{"formula": "Rh(CH2CHCH2)2* + O* → Rh(CH2CHCH2)* + CH2CH(CH2)O* on Rh(100)", "xc": "optB88-vdW//rev-vdW-DF2", "remark": "the same calculation in rev-vdW-DF2 missed its lab check; only an estimate, as no saddle converged", "E_act vs. separately adsorbed reactants [eV]": 1.05}
{"formula": "conversion of surface-bound cyclo[C(CO)CHCHCHCH] to cyclo[C(CO)CCHCHCH] by O adatoms, with OH* as co-product, on Pt(111)", "xc": "r2SCAN+rVV10//rev-vdW-DF2", "remark": "the same calculation in rev-vdW-DF2 missed its lab check", "E_act vs. separately adsorbed reactants [eV]": 1.63}
{"formula": "CH2CH(O)CCH* + O* → CHCCH(CH)O* + OH* on Ir(100)", "xc": "optB88-vdW//rev-vdW-DF2", "remark": "the same calculation in rev-vdW-DF2 missed its lab check", "E_act vs. separately adsorbed reactants [eV]": 1.14}
{"formula": "reaction Al(CH3CH(CH2)CH3)3I* + ZrI3* → Al(CH3CH(CH2)CH3)2I* + Zr(CH3CH(CH2)CH3)I3* on Al-terminated D023-ZrAl3(110)", "xc": "r2SCAN+rVV10//rev-vdW-DF2", "remark": "the same calculation in rev-vdW-DF2 missed its lab check; an adsorbate has partly split", "E_act vs. separately adsorbed reactants [eV]": 1.15}
{"formula": "adsorbed SiH4 reacting with adsorbed Cl to give adsorbed SiH3 plus adsorbed HCl on the Si-terminated (111) surface of CoSi2 precovered with 9.9 Cl per nm²", "case": "1.12 nm² cell", "xc": "r2SCAN+rVV10//rev-vdW-DF2", "remark": "the same calculation in rev-vdW-DF2 missed its lab check on clean surfaces' barriers; the surface itself rearranges; the layer rearranges into a lower form than its reference; the layer has a lower arrangement that the search missed; the barrier may be too high, as the path starts above the reactants' lowest state; the layer rearranges into a higher form than its reference, and a lower one may exist; may include a further rebuilding of the surface", "E_act vs. separately adsorbed reactants [eV]": 3.33}
{"formula": "reaction HI* + O* → OH* + I* on Mo/Si-terminated tetragonal MoSi2(110)", "xc": "RPBE//rev-vdW-DF2", "E_act vs. separately adsorbed reactants [eV]": 0.05}
{"formula": "reaction Ni(CH2CHCH2)* + H* → Ni* + CH3CHCH2* on Ni/Si-terminated NiSi(010) (axes b < a < c)", "xc": "r2SCAN+rVV10//rev-vdW-DF2", "remark": "the same calculation in rev-vdW-DF2 missed its lab check", "E_act vs. separately adsorbed reactants [eV]": 1.10}
{"formula": "the reaction H2* + I* → HI* + H* on Si-terminated HfSi(210) (axes b < c < a)", "xc": "r2SCAN+rVV10//rev-vdW-DF2", "remark": "the same calculation in rev-vdW-DF2 missed its lab check", "E_act vs. separately adsorbed reactants [eV]": 1.52}